crystal	space group	system	theory	remark	substitution energy [eV]
calcium palladium antimonide (Ca6PdSb2)	P-62m, hexagonal	substitutional Bi impurity at the Sb site (Bi_Sb), 1 in 6	MACE-MPA-0 (machine-learned potential)	-	0.42
Sn3Si4Ge7	Imm2, orthorhombic	substitutional Pb impurity at the Si site (Pb_Si) (site 4 of 4), 1 in 8	GAM	doubtful: it includes the strain energy of another functional's geometry	0.78
1T-SiTe2	-	substitutional Cu impurity at the Si site (Cu_Si), 1 in 9	HSE	doubtful: it includes the strain energy of another functional's geometry	0.27
YAG (Y3Al5O12)	-	substitutional Zr impurity at the Y site (Zr_Y), 1 in 12	SevenNet-0 (machine-learned potential)	-	1.14